DFT results

Ba3SrNb2O9 (P63/mmc)
functional: PBE0@PBE
calculated band gap: 6.04 eV

Hg3CdZnS2Te3 (Pm), +1% (001) biaxial strain, out-of-plane dimension fixed
functional: r²SCAN
energy relative to the unstrained cell: 1.761 meV/atom
mean in-plane stress, positive in tension: 1.006 GPa

PbGe2Cl6 (C2/m), -2% axial strain in the [100] direction
functional: optB88-vdW
hole mass (harmonic mean over directions): 2.470 m_e

Mg6Pd8SbAs (P2/m)
functional: MS-B86bl
calculated band gap: 0.00 eV

AuCoS2 (P2/c)
functional: RPA@r2SCAN
remark: doubtful: it includes the strain energy of another functional's geometry
formation energy: -0.35 eV per atom

MoSrS3 (Pm-3m)
functional: HSE
bulk modulus: 99 GPa

PbI4 (I-42m)
functional: PET-OMat-S+D3(BJ) (machine-learned potential)
volume: 43.5 Å³ per atom

W5Nb2 (R-3m), +2% (11-20) biaxial strain
functional: GGA-PBEsol
volume: 16.5 Å³ per atom